Computed values

crystal & symmetry & case & theory & remark & result \\
\hline
alpha-Al2O3 & - & Ga atom occupying an Al lattice site, charge 0, atom: Al with 6 O at 1.85 to 1.97 Å, 3.5 Å from the defect & HSE06 ΔSCF on r²SCAN geometries & such values missed their lab check, which had only other elements & ΔE_B(Al 2p) relative to the perfect crystal -0.04 eV \\
wurtzite AlN & P63mc & Si on Al's site next to a vacancy of N, charge 0, atom: Al with 3 N at 1.89 to 1.93 Å, 1.8 Å from the defect & r²SCAN ΔSCF & such values missed their lab check, which had only other elements & ΔE_B(Al 2p) relative to the perfect crystal -0.37 eV; Al 2p BE shift due to initial-state effects, relative to the perfect lattice 0.26 eV; final-state relaxation contribution to the Al 2p BE shift from the perfect-lattice value -0.63 eV \\
a-Al2O3/a-SiO2 stack & - & Al atom (bonded to 4 O at 1.71 to 1.81 Å; 3.6 Å from the defect's centre; 0.3 Å into the amorphous Al2O3 from the interface) at interstitial H (charge -1; 1.5 Å into the amorphous Al2O3 from the interface) in a stack & PBEsol ΔSCF on HSE06 geometries & atoms' shifts narrowly missed their lab check; one small model of the interface; the frozen core made Al's shifts 12% off in test molecules & ΔBE(Al 2p) vs. the interior mean of defect-free amorphous Al2O3 -0.47 eV; aluminum 2p chemical shift excluding final-state screening, referred to the average photoemission line inside the amorphous Al2O3 film without the defect -0.67 eV; final-state term in ΔE_B(Al 2p), taking the interior mean of the defect-free amorphous Al2O3 as zero 0.20 eV \\